Simulation summary

Within r2SCAN shifted to the HSE06 gap, MoO3 (P-1) is found to have a static refractive index n(0) of 2.37, an ε∞ of 5.62, a refractive index n (λ = 589 nm) of 2.50, a Δn (long-wavelength limit) of 0.155, a birefringence Δn at 589 nm of 0.208 and a νd of 14. Experiment gives MoO3 (Pnma) a refractive index of 2.3 and an electronic permittivity of 5.7. Within r2SCAN+U shifted to the HSE06 gap, Ce2ICl5 (Pm) is found to have a static refractive index n(0) of 1.87, an ε∞ of 3.50, a refractive index n (λ = 589 nm) of 1.90, a Δn (long-wavelength limit) of 0.059, a birefringence Δn at 589 nm of 0.064 and a νd of 40. Within r2SCAN shifted to the HSE06 gap, Na2YNpO6 (P21/c) is found to have a static refractive index n(0) of 2.03, an ε∞ of 4.13, a refractive index n (λ = 589 nm) of 2.11, a Δn (long-wavelength limit) of 0.005, a birefringence Δn at 589 nm of 0.005 and a νd of 18. Within r2SCAN shifted to the HSE06 gap, Na2RhH5 (Pnma) is found to have a static refractive index n(0) of 2.02, an ε∞ of 4.07, a refractive index n (λ = 589 nm) of 2.10, a Δn (long-wavelength limit) of 0.050, a birefringence Δn at 589 nm of 0.067 and a νd of 18. Within r2SCAN+rVV10 shifted to the HSE06 gap, BaSr5Te6 (C2/m) is found to have a static refractive index n(0) of 2.33, an ε∞ of 5.42, a refractive index n (λ = 589 nm) of 2.50, a Δn (long-wavelength limit) of 0.001, a birefringence Δn at 589 nm of 0.001 and an energy at which direct absorption first reaches 1 per micrometre of 3.06 eV. K3NaTl2Br6 (C2/m) was studied in r2SCAN+rVV10 shifted to the HSE06 gap, where its static refractive index n(0) equals 1.82, its ε∞ equals 3.31, its refractive index n (λ = 589 nm) equals 1.87, its Δn (long-wavelength limit) equals 0.014, its birefringence Δn at 589 nm equals 0.016 and its νd equals 23. Ca10Al6Si13N30 (P1) was studied in r2SCAN shifted to the HSE06 gap, where its static refractive index n(0) equals 2.06, its ε∞ equals 4.22, its refractive index n (λ = 589 nm) equals 2.10, its Δn (long-wavelength limit) equals 0.028, its birefringence Δn at 589 nm equals 0.034 and its νd equals 34. Within r2SCAN shifted to the HSE06 gap, K2InGaF6 (R-3) is found to have a static refractive index n(0) of 1.60, an ε∞ of 2.57, a refractive index n (λ = 589 nm) of 1.64, a Δn (long-wavelength limit) of 0.016, a birefringence Δn at 589 nm of 0.026 and a νd of 23. CePaO4 (R-3m) was studied in r2SCAN shifted to the HSE06 gap, where its static refractive index n(0) equals 2.29, its ε∞ equals 5.25, its refractive index n (λ = 589 nm) equals 2.94, its Δn (long-wavelength limit) equals 0.129, its birefringence Δn at 589 nm equals 0.090 and its energy at which direct absorption first reaches 1 per micrometre equals 2.20 eV. C3H6MnN4O4 (Pca21) was studied in r2SCAN+rVV10 shifted to the HSE06 gap, where its static refractive index n(0) equals 1.65, its ε∞ equals 2.71, its refractive index n (λ = 589 nm) equals 1.66, its Δn (long-wavelength limit) equals 0.151, its birefringence Δn at 589 nm equals 0.160 and its νd equals 54. Cs3LiCo2Br8 (P-3m1) was studied in r2SCAN+U+rVV10 shifted to the HSE06 gap, where its static refractive index n(0) equals 1.74, its ε∞ equals 3.03, its refractive index n (λ = 589 nm) equals 1.77, its Δn (long-wavelength limit) equals 0.026, its birefringence Δn at 589 nm equals 0.028 and its νd equals 31. Within r2SCAN+U shifted to the HSE06 gap, TiNbO4 (P21/c) is found to have a static refractive index n(0) of 2.50, an ε∞ of 6.26, a refractive index n (λ = 589 nm) of 3.11, a Δn (long-wavelength limit) of 0.298, a birefringence Δn at 589 nm of 1.016 and an energy at which direct absorption first reaches 1 per micrometre of 1.32 eV. Fr2YCuCl6 (Fm-3m) was studied in r2SCAN+rVV10 shifted to the HSE06 gap, where its static refractive index n(0) equals 1.80, its ε∞ equals 3.24, its refractive index n (λ = 589 nm) equals 1.83, its νd equals 38, its energy at which direct absorption first reaches 1 per micrometre equals 4.60 eV and its theoretical onset energy in excess of the band gap Eg equals 0.15 eV. KBi2SbO6 (R3) was studied in r2SCAN shifted to the HSE06 gap, where its static refractive index n(0) equals 2.19, its ε∞ equals 4.78, its refractive index n (λ = 589 nm) equals 2.28, its Δn (long-wavelength limit) equals 0.058, its birefringence Δn at 589 nm equals 0.069 and its νd equals 17. Within r2SCAN+rVV10 shifted to the HSE06 gap, BaTlInAs2 (C2/m) is found to have a static refractive index n(0) of 3.64, an ε∞ of 13.2, a refractive index n (λ = 589 nm) of 4.14, a Δn (long-wavelength limit) of 0.042, a birefringence Δn at 589 nm of 0.417 and an energy at which direct absorption first reaches 1 per micrometre of 1.01 eV. TlWAsO6 (Ima2) was studied in r2SCAN shifted to the HSE06 gap, where its static refractive index n(0) equals 2.18, its ε∞ equals 4.74, its refractive index n (λ = 589 nm) equals 2.26, its Δn (long-wavelength limit) equals 0.031, its birefringence Δn at 589 nm equals 0.047 and its νd equals 21. Within r2SCAN shifted to the HSE06 gap, BaYCuS3 (P21/m) is found to have a static refractive index n(0) of 2.36, an ε∞ of 5.57, a refractive index n (λ = 589 nm) of 2.51, a Δn (long-wavelength limit) of 0.091, a birefringence Δn at 589 nm of 0.140 and an energy at which direct absorption first reaches 1 per micrometre of 2.52 eV. Within r2SCAN+rVV10 shifted to the HSE06 gap, Zr3PoCl7 (P1) is found to have a static refractive index n(0) of 2.33, an ε∞ of 5.42, a refractive index n (λ = 589 nm) of 2.67, a Δn (long-wavelength limit) of 0.256, a birefringence Δn at 589 nm of 0.431 and an energy at which direct absorption first reaches 1 per micrometre of 1.21 eV. KPbCl3 (Cmcm) was studied in r2SCAN shifted to the HSE06 gap + spin-orbit coupling, where its static refractive index n(0) equals 1.91, its ε∞ equals 3.66, its refractive index n (λ = 589 nm) equals 1.98, its Δn (long-wavelength limit) equals 0.019, its birefringence Δn at 589 nm equals 0.032 and its νd equals 17. Within r2SCAN+U shifted to the HSE06 gap, MgMnF6 (P-31c) is found to have a static refractive index n(0) of 1.60, an ε∞ of 2.57, a refractive index n (λ = 589 nm) of 1.63, a Δn (long-wavelength limit) of 0.005, a birefringence Δn at 589 nm of 0.005 and a νd of 36. Within r2SCAN shifted to the HSE06 gap + spin-orbit coupling, Pb4SeCl6 (Cm) is found to have a static refractive index n(0) of 2.46, an ε∞ of 6.06, a refractive index n (λ = 589 nm) of 2.69, a Δn (long-wavelength limit) of 0.057, a birefringence Δn at 589 nm of 0.084 and an energy at which direct absorption first reaches 1 per micrometre of 2.46 eV. BiSF (P3m1) was studied in r2SCAN shifted to the HSE06 gap + spin-orbit coupling, where its static refractive index n(0) equals 2.87, its ε∞ equals 8.22, its refractive index n (λ = 589 nm) equals 3.22, its Δn (long-wavelength limit) equals 0.216, its birefringence Δn at 589 nm equals 0.280 and its energy at which direct absorption first reaches 1 per micrometre equals 1.54 eV. Within r2SCAN+rVV10 shifted to the HSE06 gap, Ti2TeS6 (C2/m) is found to have a static refractive index n(0) of 3.82, an ε∞ of 14.6, a refractive index n (λ = 589 nm) of 2.48, a Δn (long-wavelength limit) of 1.557, a birefringence Δn at 589 nm of 1.131 and an energy at which direct absorption first reaches 1 per micrometre of 1.02 eV. Within r2SCAN shifted to the HSE06 gap + spin-orbit coupling, Ra2LaPaO6 (Fm-3m) is found to have a static refractive index n(0) of 1.96, an ε∞ of 3.85, a refractive index n (λ = 589 nm) of 2.00, a νd of 40, an energy at which direct absorption first reaches 1 per micrometre of 5.43 eV and a theoretical onset energy in excess of the band gap Eg of 0.94 eV. C12H16N6NiO2S2 (P-1) was studied in r2SCAN+rVV10 shifted to the HSE06 gap, where its static refractive index n(0) equals 1.79, its ε∞ equals 3.20, its refractive index n (λ = 589 nm) equals 1.84, its Δn (long-wavelength limit) equals 0.218, its birefringence Δn at 589 nm equals 0.239 and its νd equals 21. Within r2SCAN shifted to the HSE06 gap, YBiO3 (Pnma) is found to have a static refractive index n(0) of 2.23, an ε∞ of 4.97, a refractive index n (λ = 589 nm) of 2.31, a Δn (long-wavelength limit) of 0.070, a birefringence Δn at 589 nm of 0.076 and a νd of 22. Within r2SCAN shifted to the HSE06 gap, Y2ZrS5 (Pnma) is found to have a static refractive index n(0) of 2.79, an ε∞ of 7.81, a refractive index n (λ = 589 nm) of 3.04, a Δn (long-wavelength limit) of 0.066, a birefringence Δn at 589 nm of 0.096 and an energy at which direct absorption first reaches 1 per micrometre of 2.54 eV. Within r2SCAN shifted to the HSE06 gap + spin-orbit coupling, CsHIF7 (P-1) is found to have a static refractive index n(0) of 1.55, an ε∞ of 2.41, a refractive index n (λ = 589 nm) of 1.57, a Δn (long-wavelength limit) of 0.075, a birefringence Δn at 589 nm of 0.079 and a νd of 44. Within r2SCAN shifted to the HSE06 gap, HfZrO4 (I41/a) is found to have a static refractive index n(0) of 2.13, an ε∞ of 4.53, a refractive index n (λ = 589 nm) of 2.17, a Δn (long-wavelength limit) of 0.095, a birefringence Δn at 589 nm of 0.102 and a νd of 45. Ba3(PO4)2 (P21/c) was studied in r2SCAN shifted to the HSE06 gap, where its static refractive index n(0) equals 1.58, its ε∞ equals 2.50, its refractive index n (λ = 589 nm) equals 1.59, its Δn (long-wavelength limit) equals 0.028, its birefringence Δn at 589 nm equals 0.029 and its νd equals 61. Experimentally, Ba3(PO4)2 (R-3m) has a refractive index of 1.514 (at 589 nm, least principal value). Within r2SCAN+rVV10 shifted to the HSE06 gap, FrFeSe2 (C2/c) is found to have a static refractive index n(0) of 2.29, an ε∞ of 5.25, a refractive index n (λ = 589 nm) of 2.57, a Δn (long-wavelength limit) of 0.267, a birefringence Δn at 589 nm of 0.422 and an energy at which direct absorption first reaches 1 per micrometre of 2.46 eV. Fr2AsOF5 (I4mm) was studied in r2SCAN shifted to the HSE06 gap, where its static refractive index n(0) equals 1.51, its ε∞ equals 2.28, its refractive index n (λ = 589 nm) equals 1.52, its Δn (long-wavelength limit) equals 0.016, its birefringence Δn at 589 nm equals 0.016 and its νd equals 72.